Crystal; Space group; System; Functional; Result
CaHf9Mg2P3; No. 164; -; HSE06; density of states within about 0.4 eV of the Fermi energy 0.485 states/eV per atom
FeMgSe; No. 164; -; LDA (VWN); net magnetic moment μ 0.74 μB/atom
Ga4Al3N3As4; Imm2; +1% biaxial strain in the (010) plane; r2SCAN; "longest Ga bond length in the first coordination shell 2.389 Å; out-of-plane strain normal to (010) -0.601 %"
Cd4S2SeTe; No. 5; -; PET-MAD-S 1.6+D3(BJ) (machine-learned potential); cell volume per atom 27.9 A^3/atom
CrSn2O6; P42/mnm; -; PBEsol; "reflectance (589 nm) 19.68 %; index of refraction at 589 nm 2.487; imaginary part of the refractive index at 589 nm 0.476; index of refraction at 193 nm 1.854; imaginary part of the refractive index at 193 nm 1.311"
zirconium tritelluride (ZrTe3); No. 11; -; rev-vdW-DF2; ⟨d⟩ from the Zr site to its 7 NNs 2.993 Å
Ag2CoGeSe4; No. 31; ↑↑↓↓ spin order; HISS; net magnetic moment μ 0.00 μB/atom
OTiY3; No. 221; lattice parameters set to Y3ZrO values; AM05; net magnetic moment μ 0.27 μB/atom